First-principles data

- bare Si(100), with buckled dimers (p(2×2)), band of the antisymmetric C-H stretch of CH3 bonded to Si (6 modes per cell) at the reacting site after the step SiMe3Cl → SiMe3* + Cl*, 1.2 nm² cell: DFT (PBEsol) (remark: the product may have lower forms) intensity-weighted average harmonic wavenumber 3026 cm^-1
- (101) surface of α-cristobalite SiO2 with 4.9 NH2 groups per nm², band of the scissor of NH2 bonded to Si (3 modes per cell) at the reacting site before the step N-H* + Hf(NEtMe)4 → N-Hf(NEtMe)3* + HNEtMe, 1.6 nm² cell: r²SCAN+rVV10 (remark: such values missed their lab check in r2SCAN+rVV10; one of several forms of this termination) intensity-weighted average harmonic wavenumber 1573 cm^-1, harmonic frequency with H replaced by D 1178 cm^-1